rhombohedral InTi3O6 (space group #146); SevenNet-0 (machine-learned potential); E_form -2.56 eV/atom